Calculated properties

At the PBEsol ΔSCF on r2SCAN+rVV10 geometries level, a C atom (in C5HF6O2; bonded to O and 2 C, and to Ta of the surface; one of 2 alike) of reacted hexafluoroacetylacetone (enol) (split into C5HF6O2 (on Ta) and H (on Ta)) on bare θ-TaN(0001), ending in Ta (surface coverage 1.12 nm⁻²) (remark: not checked against measurements; the surface is metastable, as it has a lower form; other products may be lower) shows a core-level C 1s binding-energy shift (relative to C bonded to O and 2 C in gaseous Hhfac, a mean over 2 such atoms, after adding the adsorbate-free surface's work function) of -3.78 eV.
According to r2SCAN ΔSCF on r2SCAN+rVV10 geometries, a C atom (in C9H24HfN3; bonded to 3 H and C; one of 3 alike) of the adsorbed product of the step O-H* + Hf(NEtMe)4 → O-Hf(NEtMe)3* + HNEtMe on hydroxylated m-ZrO2(-111) with 2.3 terminal OH, 2.3 bridging OH and 2.3 H2O per nm² (surface coverage 0.75 nm⁻²) (remark: not checked against measurements; the product may have lower forms) has a C 1s photoelectron peak shift on the binding-energy scale, taking C bonded to 3 H and one C in vapor-phase TEMAH as zero of -0.60 eV, an initial-state component of the C 1s core-level binding energy shift, referenced to C bonded to 3 H and C in isolated gas-phase Hf(NEtMe)4 of 0.26 eV and a relaxation part of the C 1s core-level binding-energy shift relative to C with 3 H and C neighbors in isolated gas-phase tetrakis(ethylmethylamino)hafnium of -0.86 eV.
According to HSE06 ΔSCF on r2SCAN+rVV10 geometries, a C atom (bonded to H, 2 C and Hf) of intact adsorbed HfCp(NMe2)3 on hydroxylated (001) surface of monoclinic HfO2 with 7.6 bridging OH groups per nm² (surface coverage 0.95 nm⁻²) (remark: not checked against measurements; partly dissociated, with a bond stretched by over 18%; at best metastable, as a reacted form is lower) has a ΔEB(C 1s) vs. C bonded to H, 2 C and Hf in HfCp(NMe2)3(g) of -1.36 eV.
According to HSE06 ΔSCF on r2SCAN+rVV10 geometries, a C atom (in C12H33HfN4; bonded to 3 H and N; 2.3 Å above the adsorbate-free surface's top heavy atom; one of 2 alike) of reacted Hf(NEtMe)4 (turned into C12H33HfN4 (with H from the slab, on O)) on α-SiO2(0001) (quartz) with 9.7 geminal Si–OH groups per nm² (surface coverage 0.70 nm⁻²) (remark: not checked against measurements; other products may be lower) has a C 1s CLS referenced to C bonded to 3 H and N in free Hf(NMeEt)4, average of 4 like atoms of 0.04 eV.
According to r2SCAN ΔSCF on r2SCAN+rVV10 geometries, a C atom (in CHO2; bonded to H and 2 O) of reacted HCOOH (split into CHO2 (on Zn) and H (on O)) on hydroxylated wurtzite ZnO(10-10) slab with surface densities of 3.0 terminal OH, 3.0 bridging OH and 3.0 H2O per nm² (surface coverage 0.75 nm⁻²) (remark: not checked against measurements; other products may be lower; less sure, as electrons probably drifted into a level that the hole pulls down) has an EB(C 1s) − EB(C 1s of gaseous HCOOH, site bonded to H and 2 O) of -2.59 eV and a carbon 1s shift, final-state (screening) part, relative to C bonded to H and 2 O in gaseous HCOOH of -2.13 eV.
At the PBEsol ΔSCF on r2SCAN+rVV10 geometries level, a C atom (in C2H7Si; bonded to 3 H and Si; one of 2 alike) of reacted SiHMe3 (split into C2H7Si (on N and Si) and CH3 (on Si)) on bare (0001)-oriented β-Si3N4 surface (surface coverage 0.67 nm⁻²) (remark: not checked against measurements; the surface is metastable, as it has a lower form; other products may be lower) shows a core-level C 1s binding-energy shift (relative to C bonded to 3 H and Si in gaseous SiHMe3) of -0.05 eV.
According to PBEsol ΔSCF on r2SCAN+rVV10 geometries, a C atom (in a molecule with no bond to the surface; bonded to 3 C) of intact adsorbed benzaldehyde on hydroxylated α-Al2O3(0001) slab carrying 15.3 bridging OH groups per square nanometer of surface (surface coverage 0.73 nm⁻²) (remark: not checked against measurements; less sure, as electrons probably drifted into a level that the hole pulls down) has a core-level C 1s binding-energy shift (relative to C bonded to 3 C in gaseous benzaldehyde) of -1.12 eV.
According to HSE06 ΔSCF, a C atom (bonded to 3 Si at 1.85 to 1.86 Å and 1 Sb at 2.16 Å; bonded to the added Sb; 1.4 Å into the 4H-SiC from the interface at the Si face (0001) of 4H-SiC) at a Si dangling bond (backed by three C) with Sb in place of the Si (charge 0; 0.3 Å into the 4H-SiC from the interface at the Si face (0001) of 4H-SiC) in a stack of SiO2/4H-SiC (polar faces) (remark: atoms' shifts narrowly missed their lab check; one small model of the interface) has a C 1s XPS chemical shift from the mean binding energy in the defect-free 4H-SiC interior of -0.17 eV.
According to PBEsol ΔSCF on r2SCAN+rVV10 geometries, a C atom (bonded to 3 H and N; one of 2 alike) of intact adsorbed 1,3-dimethylimidazol-2-ylidene on bare Co(0001) (coverage 1.19 per nm²) (remark: not checked against measurements; the hole is probably overscreened in this small cell) has a core-level C 1s binding-energy shift (relative to C bonded to 3 H and N in gaseous IMe, after adding the adsorbate-free surface's work function) of -0.79 eV.
According to PBEsol ΔSCF on r2SCAN geometries, the Sc–F complex (Sc_Si–F_i) in 4H-silicon carbide (4H polytype, charge 0, on the C site with 4 Si at 1.89 Å and the Si site with 4 C at 1.88 to 1.89 Å, atom: C with 1 F at 1.43 Å and 3 Si at 1.87 Å, 1.4 Å from the defect) (remark: such values missed their lab check) has a C 1s XPS chemical shift vs. the equivalent site in the defect-free crystal of 2.08 eV and a C 1s core-level binding energy shift relative to the average over C sites in the perfect crystal of 2.10 eV.
According to PBEsol ΔSCF on r2SCAN+rVV10 geometries, a C atom (bonded to 3 H and C; one of 3 alike) of intact adsorbed tBuOH on bare (0001)-oriented ruthenium surface (surface coverage 0.99 nm⁻²) (remark: not checked against measurements) has a core-level C 1s binding-energy shift (relative to C bonded to 3 H and C in gaseous tBuOH, after adding the adsorbate-free surface's work function) of -0.86 eV.
According to PBEsol ΔSCF on r2SCAN+rVV10 geometries, a C atom (in C6H14N; bonded to 3 H and C; one of 4 alike) of the adsorbed product of the step SiH3(NiPr2) → SiH3* + NiPr2* on bare W(110) (coverage 0.88 per nm²) (remark: not checked against measurements; the product may have lower forms) has a work-function-corrected C 1s BE shift (adsorbate-free surface Φ added) relative to C bonded to 3 H and C in gas-phase SiH3(NiPr2) of -0.92 eV.
According to PBEsol ΔSCF on r2SCAN+rVV10 geometries, a C atom (bonded to 2 C and 2 Co) of intact adsorbed dicobalt hexacarbonyl tert-butylacetylene on Ir(111), with a quarter layer of O in fcc hollows (2×2) (coverage 0.98 per nm²) (remark: not checked against measurements; at best metastable, as a reacted form is lower) has a core-level C 1s binding-energy shift (relative to C bonded to 2 C and 2 Co in gaseous CCTBA, after adding the adsorbate-free surface's work function) of -0.90 eV.
At the PBEsol ΔSCF on r2SCAN+rVV10 geometries level, a C atom (in CH3; bonded to 3 H, and to Ti of the surface) of the adsorbed product of the step AlMe3 → AlMe2* + Me* on pristine TiN (100) facet (surface coverage 0.86 nm⁻²) (remark: not checked against measurements; the program warned about the relaxation's electronic state; the product may have lower forms) shows a ΔBE(C 1s) vs. C bonded to 3 H and Al in AlMe3(g) (adsorbate-free surface work function added) of -3.58 eV.
According to r2SCAN ΔSCF on r2SCAN+rVV10 geometries, a C atom (in C5H9O2; bonded to 3 H and C; one of 2 alike) of reacted acetylacetone (enol) (turned into C5H9O2 (with H from the slab, on Si)) on H-terminated Si(110) (one H per top-layer Si atom) (surface coverage 0.80 nm⁻²) (remark: not checked against measurements; other products may be lower) has a C 1s chemical shift relative to C bonded to 3 H and C in gas-phase Hacac, mean of 2 such atoms of -1.55 eV, an initial-state part of the C 1s shift (relative to C bonded to 3 H and C in gaseous Hacac, a mean over 2 such atoms) of -0.14 eV and a final-state (screening) part of the C 1s shift (relative to C bonded to 3 H and C in gaseous Hacac, a mean over 2 such atoms) of -1.41 eV.
According to HSE06 ΔSCF on r2SCAN+rVV10 geometries, a C atom (in C4H10AlO; bonded to H, O and 2 C) of the adsorbed product of the step Ge-H* + AlMe2(OiPr) → Ge-AlMe(OiPr)* + CH4 on H-covered Ge(100)-p(2×1) with all dimers doubly occupied (one H per dimer Ge) (surface coverage 0.78 nm⁻²) (remark: not checked against measurements; the product may have lower forms) has an EB(C 1s) − EB(C 1s of C bonded to H, O and 2 C in gaseous AlMe2(OiPr)) of -1.06 eV.